{"formula": "Ge3Si3N8", "sg": "R3", "case": "-2.4% biaxial strain in the (10-10) plane", "xc": "DFT-PBEsol", "remark": "doubtful", "directionally averaged hole effective mass (harmonic mean) [m_0]": 1.360, "strain energy per atom [meV per atom]": 17.19}
{"formula": "SrAl2HfO6", "sg": "P4/mmm", "xc": "DFT-PBEsol", "remark": "doubtful", "directionally averaged hole effective mass (harmonic mean) [m_0]": 1.775}
{"formula": "orthorhombic ZnGeN2", "sg": "Pna2_1", "case": "(001) in-plane biaxial strain of +3%, no out-of-plane cell relaxation", "xc": "DFT-PBE", "directionally averaged hole effective mass (harmonic mean) [m_0]": 0.368}
{"formula": "YTi2NbO8", "sg": "I-4", "xc": "DFT (LDA)", "directionally averaged hole effective mass (harmonic mean) [m_0]": 1.746}
{"formula": "SrIn2TiO6", "sg": "R32", "xc": "AM05", "remark": "doubtful", "directionally averaged hole effective mass (harmonic mean) [m_0]": 1.921}
{"formula": "cubic perovskite BaTiO3", "xc": "DFT-PBEsol", "remark": "doubtful", "directionally averaged hole effective mass (harmonic mean) [m_0]": 1.180}
{"formula": "WMoSe3Te", "case": "sheet, +1.5% uniaxial strain in its plane, at right angles to a shortest lattice vector, other dimensions held", "xc": "DFT-PBE", "directionally averaged hole effective mass (harmonic mean) [m_0]": 0.551, "strain energy per atom [meV per atom]": 2.178, "uniaxial stress as force per unit width (positive for tension) [N/m]": 1.508}
{"formula": "SnSi5C6", "sg": "C2", "case": "+2.4% biaxial strain in the (100) plane", "xc": "GFN1-xTB (tight binding)", "directionally averaged hole effective mass (harmonic mean) [m_0]": 0.827, "strain energy per atom [meV per atom]": 17.29, "average in-plane normal stress (+ tensile, − compressive) [GPa]": 9.674}
{"formula": "Pb3SnTi2O9", "sg": "Pmm2", "case": "(010) plane strained biaxially by +3.6%", "xc": "DFT-PBE", "directionally averaged hole effective mass (harmonic mean) [m_0]": 0.779, "strain energy per atom [meV per atom]": 10.53, "average in-plane normal stress (+ tensile, − compressive) [GPa]": 3.268}
{"formula": "In2GaP3", "sg": "P3m1", "case": "under uniaxial strain of +1.5% in the [0001] direction", "xc": "DFT-PBEsol", "directionally averaged hole effective mass (harmonic mean) [m_0]": 0.130, "strain energy per atom [meV per atom]": 2.014, "uniaxial stress (tension positive) [GPa]": 1.824}
{"formula": "ordered Sn0.25Ge0.75O2", "sg": "Cmmm", "case": "under uniaxial strain of -4.5% in the [001] direction", "xc": "DFT-PBEsol", "directionally averaged hole effective mass (harmonic mean) [m_0]": 1.438}
{"formula": "Na2TiMoO6", "sg": "R3", "case": "(0001) plane strained biaxially by +1.5%", "xc": "DFT-PBEsol", "remark": "doubtful", "directionally averaged hole effective mass (harmonic mean) [m_0]": 2.478}
{"formula": "ScGaO3", "sg": "R-3", "xc": "DFT (LDA)", "directionally averaged hole effective mass (harmonic mean) [m_0]": 1.542}
{"formula": "Hf2ZrTiO8", "sg": "P2/m", "case": "+1.5% uniaxial deformation along [001], cell otherwise fixed", "xc": "WC", "directionally averaged hole effective mass (harmonic mean) [m_0]": 1.980}
{"formula": "SrSc2TiO6", "sg": "R32", "xc": "LAK", "remark": "doubtful", "directionally averaged hole effective mass (harmonic mean) [m_0]": 1.769}
{"formula": "CdHgZn2S4", "sg": "P3m1", "xc": "PBE+D3(BJ)", "directionally averaged hole effective mass (harmonic mean) [m_0]": 0.319}
{"formula": "CdSc2O4", "sg": "Fd-3m", "xc": "SCAN", "remark": "doubtful", "directionally averaged hole effective mass (harmonic mean) [m_0]": 0.937}
{"formula": "ordered GeS0.5Se0.5", "sg": "Pmn2_1", "case": "(010) plane strained biaxially by -0.5%", "xc": "rev-vdW-DF2", "directionally averaged hole effective mass (harmonic mean) [m_0]": 0.281}
{"formula": "ordered Sn0.75Si0.25O2", "sg": "P2/m", "case": "pressure: 5 GPa", "xc": "DFT-PBEsol", "directionally averaged hole effective mass (harmonic mean) [m_0]": 1.519}
{"formula": "TiSn2S6", "sg": "P-3m1", "case": "(0001) plane strained biaxially by -1.2%", "xc": "DFT (LDA)", "directionally averaged hole effective mass (harmonic mean) [m_0]": 0.891}
{"formula": "Pb2ZrSnO6", "sg": "Amm2", "case": "-0.75% biaxial strain in the (100) plane", "xc": "DFT-PBE", "directionally averaged hole effective mass (harmonic mean) [m_0]": 0.585}
{"formula": "In5BN6", "sg": "P31m", "xc": "DFT (LDA)", "remark": "doubtful: the gap is so narrow that the bands may be inverted", "directionally averaged hole effective mass (harmonic mean) [m_0]": 0.134}
{"formula": "SiC", "sg": "P3m1", "case": "under uniaxial strain of +3% in the [0001] direction", "xc": "DFT-r2SCAN", "directionally averaged hole effective mass (harmonic mean) [m_0]": 0.562, "experiment": "unstrained SiC (phase not stated): hole mass = 1 m_e (mean value)"}
{"formula": "Li8PbO6", "sg": "R-3", "xc": "DFT-PBEsol", "remark": "doubtful", "directionally averaged hole effective mass (harmonic mean) [m_0]": 1.521}
{"formula": "ordered Ge0.125Si0.875C", "sg": "P3m1", "xc": "DFT-PBEsol", "directionally averaged hole effective mass (harmonic mean) [m_0]": 0.619}
{"formula": "AgLi3H8N4", "sg": "I-4", "case": "+3% biaxial strain in the (001) plane", "xc": "DFT-PBEsol", "remark": "doubtful", "directionally averaged hole effective mass (harmonic mean) [m_0]": 2.551}
{"formula": "monoclinic Rb2MoO4", "case": "+3% uniaxial deformation along [100], cell otherwise fixed", "xc": "DFT-PBE", "directionally averaged hole effective mass (harmonic mean) [m_0]": 4.479, "strain energy per atom [meV per atom]": 1.915, "uniaxial stress (tension positive) [GPa]": 1.009}
{"formula": "BaSrHf2O6", "sg": "Pmm2", "case": "(100) plane strained biaxially by +3%", "xc": "DFT-r2SCAN", "remark": "doubtful", "directionally averaged hole effective mass (harmonic mean) [m_0]": 1.518}
{"formula": "ordered Zr0.25Hf0.75O2", "sg": "Immm", "xc": "DFT-r2SCAN", "directionally averaged hole effective mass (harmonic mean) [m_0]": 1.930}
{"formula": "CaCdC2O6", "sg": "R-3", "case": "(10-10) plane strained biaxially by +1%", "xc": "DFT-PBEsol", "remark": "doubtful", "directionally averaged hole effective mass (harmonic mean) [m_0]": 1.931}
{"formula": "Ca3BN2Br3", "sg": "R32", "xc": "DFT-r2SCAN", "directionally averaged hole effective mass (harmonic mean) [m_0]": 3.077}
{"formula": "Cu3TeS3Cl", "sg": "R3m", "case": "+1% biaxial strain in the (0001) plane", "xc": "DFT-r2SCAN", "remark": "doubtful", "directionally averaged hole effective mass (harmonic mean) [m_0]": 0.854}